Calculated properties

Cu (001)/MnP-type NiGe (210) stack / r2SCAN+rVV10 / interfacial work of separation 2.62 J m⁻² / min(W_sep, 2γ_metal) 2.62 J m⁻² / Young's contact angle 73 ° / equilibrium interfacial distance d_0 1.53 Å
Amm2 BaTiO3(100) on F-43m SiC(110) / r2SCAN+rVV10 / interfacial work of separation 2.30 J m⁻² / shortest distance across the interface 1.64 Å / interface dipole (ID) -1.26 eV
hexagonal WS2 (0001)/hexagonal AlN (0001)A interface / r2SCAN+rVV10 / interfacial work of separation 0.73 J m⁻² / shortest distance across the interface 2.58 Å / interface dipole (ID) 0.27 eV
γ′-Cu3Al (100)/tetragonal YPO4 (110) interface / r2SCAN+rVV10 (remark: this method failed a lab check: work of separation) / interfacial work of separation 0.63 J m⁻²
tetragonal Pd4Se (100)/cubic LaMg (110) interface / r2SCAN+rVV10 / interfacial work of separation 4.10 J m⁻² / shortest distance across the interface 2.53 Å / Φ(Pd4Se) − Φ(LaMg) 1.79 eV
Bi (0001)/ZrO2 (001) (tetragonal zirconia type) stack / r2SCAN+rVV10 (remark: this method failed a lab check: a work of adhesion's change between two substrates) / interfacial work of separation 0.38 J m⁻² / min(W_sep, 2γ_metal) 0.38 J m⁻²
Ir (001)/GeO2 (0001) (quartz type) stack / r2SCAN+rVV10 (remark: this method failed a lab check: a work of adhesion's change between two substrates) / interfacial work of separation 0.45 J m⁻² / min(W_sep, 2γ_metal) 0.45 J m⁻² / Young's contact angle 151 °
Fm-3m PtIn2(110) on F-43m ScPdSb(110) / r2SCAN+rVV10 (remark: this method failed a lab check: work of separation) / interfacial work of separation 2.36 J m⁻²
rutile CoF2 (110)/tetragonal AgAlS2 (110) interface / r2SCAN+rVV10 / interfacial work of separation 0.95 J m⁻² / shortest distance across the interface 1.76 Å / interface dipole (ID) -0.13 eV
F-43m InP(110) on Pmc21 ScAlN2(010) [wurtzite (10-10)] / r2SCAN+rVV10 / interfacial work of separation 1.32 J m⁻² / shortest distance across the interface 2.21 Å / interface dipole (ID) 2.27 eV
orthorhombic PtSi (011)/cubic Ba3SnO (100) interface / r2SCAN+rVV10 / interfacial work of separation 1.88 J m⁻² / shortest distance across the interface 3.13 Å / Φ(PtSi) − Φ(Ba3SnO) 2.43 eV
RuAl(110) on Ta2O5(111) (B-type pentoxide structure) / r2SCAN+rVV10 (remark: this method failed its lab check) / interfacial work of separation 1.34 J m⁻² / min(W_sep, 2γ_metal) 1.34 J m⁻² / Young's contact angle 120 °